DFT results

We ran PBEsol on HSE06 geometries on an yttrium–beryllium defect pair (YAl–BeAl) in AlN (charge 0, spin 1/2, about C1 symmetry, nucleus: Al with 4 N at 1.85 to 1.92 Å, 1.92 Å from the atom with the most spin) (remark: the isotropic part lacks core polarization) and found that its ²⁷Al Fermi contact coupling A_iso is -16.9 MHz and its axial part b of the aluminum-27 hyperfine interaction (A∥ = A_iso + 2b) is 0.46 MHz.
When a silicon–carbon defect pair (SiAl–CO) in α-Al2O3 (space group No. 167) (charge +2, spin 1/2, about C1 symmetry, nucleus: Al with 5 O at 1.84 to 1.98 Å and 1 C at 2.09 Å, 2.09 Å from the atom with the most spin) is calculated with HSE06 (remark: the isotropic part lacks core polarization), the ²⁷Al Fermi contact coupling A_iso is 29.7 MHz and the axial part b of the aluminum-27 hyperfine interaction (A∥ = A_iso + 2b) is 6.21 MHz.